compound	space group	system	theory	remark	result
delafossite CuAlO2	R-3m	temperature: 300	DFT (r2SCAN)	-	mean lattice thermal conductivity with one isotope of each element at 300 K by the Boltzmann equation in r2SCAN 61.63 W/(m K); share of the heat-carrying phonons' scattering that is by four-phonon collisions at 300 K by the Boltzmann equation in r2SCAN 10.5 %; free path beyond which half of the heat is carried at 300 K by the Boltzmann equation in r2SCAN 74.3 nm
Ta2CS2	P3m1	temperature: 300	r²SCAN+rVV10	without scattering by electrons; metallic, and in good metals electrons carry most of the heat; the lattice part leaves out scattering by electrons, so may be too high	mean lattice thermal conductivity with one isotope of each element at 300 K by the Boltzmann equation in r2SCAN 40.04 W/(m K)
triclinic Be11Zn3S13	P1, No. 1	temperature: 300	DFT (r2SCAN)	-	mean lattice thermal conductivity with one isotope of each element at 300 K by the Boltzmann equation in r2SCAN 18.60 W/(m K); share of the heat-carrying phonons' scattering that is by four-phonon collisions at 300 K by the Boltzmann equation in r2SCAN 8.2 %; free path beyond which half of the heat is carried at 300 K by the Boltzmann equation in r2SCAN 34.5 nm
trigonal Sn3Ga9Li2NaP12	P3m1, No. 156	temperature: 300	r²SCAN+rVV10	-	mean lattice thermal conductivity with one isotope of each element at 300 K by the Boltzmann equation in r2SCAN 11.74 W/(m K); share of the heat-carrying phonons' scattering that is by four-phonon collisions at 300 K by the Boltzmann equation in r2SCAN 11.2 %; free path beyond which half of the heat is carried at 300 K by the Boltzmann equation in r2SCAN 63.8 nm
orthorhombic Ga2KCsO4	Pbca, No. 61	temperature: 300	r²SCAN+rVV10	-	mean lattice thermal conductivity with one isotope of each element at 300 K by the Boltzmann equation in r2SCAN 1.16 W/(m K); share of the heat-carrying phonons' scattering that is by four-phonon collisions at 300 K by the Boltzmann equation in r2SCAN 19.9 %; free path beyond which half of the heat is carried at 300 K by the Boltzmann equation in r2SCAN 11.4 nm
Be5Se4S	P-4m2	temperature: 300	r²SCAN+rVV10	-	mean lattice thermal conductivity with one isotope of each element at 300 K by the Boltzmann equation in r2SCAN 109.07 W/(m K); share of the heat-carrying phonons' scattering that is by four-phonon collisions at 300 K by the Boltzmann equation in r2SCAN 6.2 %; free path beyond which half of the heat is carried at 300 K by the Boltzmann equation in r2SCAN 150.3 nm; rise in the lattice thermal conductivity in r2SCAN with dispersion forces at 300 K with one isotope of each element 73.2 %
rhombohedral CdMg6O7	R-3m, No. 166	temperature: 300	DFT (r2SCAN)	-	mean lattice thermal conductivity with one isotope of each element at 300 K by the Boltzmann equation in r2SCAN 15.67 W/(m K); share of the heat-carrying phonons' scattering that is by four-phonon collisions at 300 K by the Boltzmann equation in r2SCAN 9.6 %; free path beyond which half of the heat is carried at 300 K by the Boltzmann equation in r2SCAN 13.3 nm
MgHgSn2P4	I-42m	temperature: 300	r²SCAN+rVV10	-	mean lattice thermal conductivity with one isotope of each element at 300 K by the Boltzmann equation in r2SCAN 6.00 W/(m K); share of the heat-carrying phonons' scattering that is by four-phonon collisions in r2SCAN with dispersion forces at 300 K 22 %; free path beyond which half of the heat is carried at 300 K by the Boltzmann equation in r2SCAN 59.4 nm
trigonal Y2TmO3BrCl2	P-3m1, No. 164	temperature: 300	r²SCAN+D4	-	mean lattice thermal conductivity with one isotope of each element at 300 K by the Boltzmann equation in r2SCAN 11.85 W/(m K); share of the heat-carrying phonons' scattering that is by four-phonon collisions at 300 K by the Boltzmann equation in r2SCAN 5.0 %; free path beyond which half of the heat is carried at 300 K by the Boltzmann equation in r2SCAN 40.1 nm
LuSbTe3	R-3m	temperature: 300	r²SCAN+rVV10	-	mean lattice thermal conductivity with one isotope of each element at 300 K by the Boltzmann equation in r2SCAN 1.90 W/(m K); share of the heat-carrying phonons' scattering that is by four-phonon collisions at 300 K by the Boltzmann equation in r2SCAN 8.1 %; free path beyond which half of the heat is carried at 300 K by the Boltzmann equation in r2SCAN 29.4 nm
trigonal Sn7Pt2Bi2Er9SmGe3O42	P-3m1, No. 164	temperature: 300	DFT (r2SCAN)	-	mean lattice thermal conductivity with one isotope of each element at 300 K by the Boltzmann equation in r2SCAN 2.39 W/(m K); share of the heat-carrying phonons' scattering that is by four-phonon collisions at 300 K by the Boltzmann equation in r2SCAN 14.3 %; free path beyond which half of the heat is carried at 300 K by the Boltzmann equation in r2SCAN 36.4 nm
Tb4Mn3GeO14	R-3m	temperature: 300	r²SCAN+rVV10	without scattering by spins	mean lattice thermal conductivity with one isotope of each element at 300 K by the Boltzmann equation in r2SCAN 4.90 W/(m K)